We ran DFT (r2SCAN) on monoclinic Na2Li2P2S6 (C2/m, monoclinic) and found that its electron effective mass me* at 19° from the (001) normal is 0.36 m_0, its electron effective mass along b is 0.42 m_0 and its electron effective mass at 19° from the a axis is 2.2 m_0.
We ran DFT (r2SCAN) on triclinic KEu(SO4)F (P-1, triclinic) and found that its me* (8° from [101]) is 0.55 m_0, its me* (7° from [110]) is 0.57 m_0 and its me* (5° from [1−1−1]) is 0.58 m_0.
When CsAg2InBr6 (R3) is calculated with r2SCAN+rVV10, the electron effective mass in the ab plane is 0.32 m_0 and the c-axis electron effective mass is 0.46 m_0.
We ran r2SCAN+rVV10 on monoclinic C9H11NO5 (P21, monoclinic) and found that its me* at 13° from c is 7.4 m_0, its electron effective mass along b is 8.4 m_0 and its electron effective mass at 13° from the normal to the bc plane is 24 m_0.
We ran r2SCAN+rVV10 on monoclinic Cs3TlU2Se6 (C2/m, monoclinic) and found that its electron effective mass along b is 14 m_0.
When orthorhombic Rb2KGaAs2 (Ibam, orthorhombic) is calculated with r2SCAN+rVV10, the electron mass parallel to the a-axis is 0.14 m_0, the c-axis electron effective mass is 0.17 m_0 and the electron effective mass along b is 0.18 m_0.
When tetragonal AgGa5Te8 (P-42m, tetragonal) is calculated with r2SCAN+rVV10, the electron effective mass in the ab plane is 0.23 m_0 and the c-axis electron effective mass is 0.28 m_0.
We ran DFT (r2SCAN) on monoclinic ordered Rb0.5K0.5F3 (C2/m, monoclinic) and found that its electron effective mass along b is 0.11 m_0.
When C21H14BrNO (P-1) is calculated with r2SCAN+rVV10, the electron effective mass along [110] is 2.2 m_0, the me* (9° from [101]) is 17 m_0 and the me* (8° from [1−1−1]) is 32 m_0.
When tetragonal Li2CdI4 (I-4, tetragonal) is calculated with r2SCAN+rVV10, the electron effective mass in the ab plane is 0.39 m_0 and the c-axis electron effective mass is 0.61 m_0.
When Ba4P3 (Pbam) is calculated with r2SCAN+rVV10, the c-axis electron effective mass is 0.55 m_0, the electron mass parallel to the a-axis is 1.0 m_0 and the electron effective mass along b is 1.3 m_0.
When triclinic C28H22N2O18Sm2 (P-1, triclinic) is calculated with r2SCAN+rVV10, the me* (28° from [1−11]) is 9.9 m_0, the me* (17° from [10−1]) is 16 m_0 and the me* (23° from [111]) is 39 m_0.